First-principles data

Task: estimate the optB88-vdW//rev-vdW-DF2 result for the reaction MoCp(CO)2(NO)* → Mo(CO)2(NO)* + (Cp)* on Mo(110) precovered with 1.1 (Cp) per nm² (1.75 nm² cell) (remark: the same calculation in rev-vdW-DF2 missed its lab check on clean surfaces' barriers; DFT didn't follow the whole path; the clean surface's value is doubtful).
Answer: energy of the transition state less that on the clean surface, both relative to the gas -0.14 eV

Task: estimate the r²SCAN+rVV10//rev-vdW-DF2 result for the reaction Ru(Me-amd)(CO)* → Ru(CO)* + Me-amd* on Ru(0001) precovered with 9.8 O per nm² (1.02 nm² cell, Me-amd: N,N'-dimethylacetamidinate) (remark: the same calculation in rev-vdW-DF2 missed its lab check on clean surfaces' barriers; DFT didn't follow the whole path; it binds differently on the clean surface).
Answer: energy of the transition state less that on the clean surface, both relative to the gas 2.02 eV

Task: estimate the r²SCAN+rVV10//rev-vdW-DF2 result for C2H2* → 2 CH* on B-precovered Ir(111) (23.3 B/nm²) (1.03 nm² cell) (remark: the same calculation in rev-vdW-DF2 missed its lab check on clean surfaces' barriers; the saddle has no imaginary mode on a rigid slab; the surface itself rearranges; the layer rearranges into a higher form than its reference, and a lower one may exist; the search may have missed a lower arrangement of the layer; the clean surface's value is doubtful).
Answer: energy of the transition state less that on the clean surface, both relative to the gas -0.06 eV

Q: What does optB88-vdW//rev-vdW-DF2 give for the reaction RhCp(CO)2* → Rh(CO)2* + (Cp)* on Rh(111) precovered with 3.8 NH per nm² (1.57 nm² cell) (remark: the same calculation in rev-vdW-DF2 missed its lab check on clean surfaces' barriers; DFT didn't follow the whole path; the clean surface's value is doubtful; it binds differently on the clean surface)?
A: The energy of the transition state less that on the clean surface, both relative to the gas is 0.39 eV.